First-principles data

crystal  space group  functional  result
Ru2BaSiP  I4mm, tetragonal  DFT-r2SCAN  density of states within about 0.2 eV of the Fermi level 0.409 states/eV per atom; shear modulus (Hill average) 53.99 GPa; Young's modulus (Hill average) 132.7 GPa; elastic constant C11 194.3 GPa; elastic constant C12 84.03 GPa; elastic constant C13 48.72 GPa
Sn3ZrS5Te3  P3m1, trigonal  r2SCAN+D3(BJ)  formation energy -0.63 eV/atom